Calculated properties

We ran r²SCAN on Cu4Hg2SnPbSe8 (space group No. 44) and found that its mean nearest-neighbour (NN) distance of lead for a coordination number of 4 is 2.781 Å.